{"formula": "PtZrSi2", "sg": "Pmc2_1", "case": "neutral vacant Si site (next to 2 Pt, 4 Si and 4 Zr), 32-site supercell, all Δμ = 0 relative to the elemental phases", "xc": "DFT (PBE)", "remark": "doubtful: it includes the strain energy of another functional's geometry", "energy of formation [eV]": 1.9}
{"formula": "Ga3BAs4", "sg": "P-43m", "case": "neutral H interstitial defect, 32-site supercell, all Δμ = 0 relative to the elemental phases", "xc": "DFT (PBE)", "energy of formation [eV]": 0.8}
{"formula": "AlGaP2", "sg": "Pm", "case": "neutral vacant Ga site (site 3 of 3), 24-site supercell, all Δμ = 0 relative to the elemental phases", "xc": "RPBE", "remark": "doubtful: it includes the strain energy of another functional's geometry", "energy of formation [eV]": 4.0}
{"formula": "ZrN", "sg": "P63/mmc", "case": "neutral Zr vacancy, 36-atom cell, Zr-rich", "xc": "DFT (PBE)", "energy of formation [eV]": 4.1}
{"formula": "Pb2TiSnO6", "sg": "Amm2", "case": "neutral Sn-on-Pb antisite, 30-atom cell, from the pure elements", "xc": "DFT-LDA", "energy of formation [eV]": 0.1}
{"formula": "IrSeTe", "sg": "R3", "case": "neutral vacant Se site (site 2 of 2), 24-site supercell, all Δμ = 0 relative to the elemental phases", "xc": "DFT (PBE)", "energy of formation [eV]": 1.5}
{"formula": "alpha-CuAgPO4", "case": "neutral Ag-on-P antisite defect, 28-site supercell, all Δμ = 0 relative to the elemental phases", "xc": "r2SCAN meta-GGA", "energy of formation [eV]": 9.7}
{"formula": "CaSr2O3", "sg": "P-3m1", "case": "neutral Ca-on-Sr antisite defect, biaxially strained by -2.4% in the (0001) plane ({111} in cubic notation), cell of 24 atoms, elemental reference states", "xc": "PBE+D3(BJ)", "remark": "doubtful: it includes the strain energy of another functional's geometry", "energy of formation [eV]": -0.4}
{"formula": "PtMo3Se8", "sg": "Pmm2", "case": "neutral Se vacancy (site 1 of 4), 24-atom cell, from the pure elements", "xc": "rVV10", "energy of formation [eV]": 1.3}
{"formula": "K2SbNbO6", "sg": "Pmm2", "case": "neutral vacant O site (site 5 of 5), 40-site supercell, all Δμ = 0 relative to the elemental phases", "xc": "DFT (PBEsol)", "energy of formation [eV]": 3.2}
{"formula": "fluorite-type niobium dihydride", "case": "neutral vacant Nb site, 24-atom cell, Nb-rich growth conditions", "xc": "r2SCAN meta-GGA", "remark": "doubtful: it includes the strain energy of another functional's geometry", "energy of formation [eV]": 1.5}
{"formula": "Ge2Sb2Te5", "sg": "Cm", "case": "neutral Ge vacancy (site 1 of 2), 36-atom cell, from the pure elements", "xc": "SevenNet-0 (machine-learned potential)", "energy of formation [eV]": 0.2}
{"formula": "GeSi2N4", "sg": "Pm", "case": "neutral Si vacancy (site 4 of 4), 28-atom cell, from the pure elements", "xc": "DFT (PBEsol)", "energy of formation [eV]": 11.8}
{"formula": "NaLiGa8", "sg": "C2/m", "case": "neutral Ga vacancy (site 4 of 4), 30-atom cell, from the pure elements", "xc": "r2SCAN meta-GGA", "energy of formation [eV]": 0.8}
{"formula": "MoWSTe3", "sg": "P3m1", "case": "neutral S-on-W antisite defect, 24-site supercell, all Δμ = 0 relative to the elemental phases", "xc": "DFT-LDA", "energy of formation [eV]": 4.0}
{"formula": "W2SSe3", "sg": "P3m1", "case": "neutral vacant W site (next to 6 Se), 24-site supercell, all Δμ = 0 relative to the elemental phases", "xc": "r2SCAN+D3(BJ)", "energy of formation [eV]": 5.1}